compound & symmetry & system & method & remark & result & measured \\
\hline
hexagonal Ag3Sb & P-6m2 & +2% biaxial strain in the (0001) plane, other dimensions held & PBEsol & doubtful & density of electronic states g(E) within roughly 0.2 eV on either side of the Fermi level 0.363 states/eV per atom; mean Fermi velocity ⟨v_F⟩ 9.386 10⁵ m/s & - \\
FeCoNi2 & Pmm2 & +2.4% biaxial strain in the (100) plane & PBEsol & - & atomic volume 10.8 Å³ per atom & - \\
Al6C3O2 & R-3m & on the lattice of Al6C3N2 & PBE & - & average nearest-neighbor distance 1.957 Å; average distance from the O site to its 4 nearest neighbors 1.975 Å & - \\
rhombohedral ScYTe2 & R-3m & - & SevenNet-0 (machine-learned potential) & - & atomic volume 27.5 Å³ per atom & - \\
VSi3C4 & P3m1 & - & r2SCAN & - & total magnetic moment per atom 0.10 Bohr magnetons per atom & - \\
Ti3MoS8 & P-6m2 & +2.4% uniaxial strain along [11-20], other dimensions held & PBE+D3(BJ) & - & elastic strain energy 4.913 meV atom⁻¹; uniaxial stress (+ tensile, − compressive) 3.814 GPa & - \\
CoPd2NiGe4 & Pm & +1.5% uniaxial strain along [001] & LDA & - & density of electronic states g(E) within roughly 0.2 eV on either side of the Fermi level 0.314 states/eV per atom; elastic strain energy 1.284 meV atom⁻¹; uniaxial stress (+ tensile, − compressive) 1.868 GPa & - \\
HgSiNP & P3m1 & +1.5% uniaxial strain along [11-20], other dimensions held & PBE & without LO-TO splitting & highest-frequency Γ mode without LO–TO splitting 907 cm-1 & - \\
rhombohedral V2Ti4HfN7 & R3m & - & SevenNet-l3i5 (machine-learned potential) & without LO-TO splitting & highest-frequency Γ mode without LO–TO splitting 707 cm-1 & - \\
tetragonal PbBaF4 & P4/nmm & - & PET-MAD-S 1.6+D3(BJ) (machine-learned potential) & - & lowest zone-center optical phonon frequency (negative if imaginary) 30.14 cm-1 & - \\
wurtzite aluminum nitride & P6_3mc & +1.5% biaxial strain in the (0001) plane & r2SCAN+D3(BJ) & - & lowest zone-center optical phonon frequency (negative if imaginary) 254.8 cm-1; average electronic part of the relative permittivity 4.220; directionally averaged long-wavelength refractive index 2.054; extraordinary minus ordinary refractive index 0.040 & unstrained AlN (P63mc): electronic permittivity 4.6, refractive index 2.15 (infrared) \\
trigonal Ni2NBr & P3m1 & - & PET-OMat-S (machine-learned potential) & - & ΔH_f 0.20 eV/atom & - \\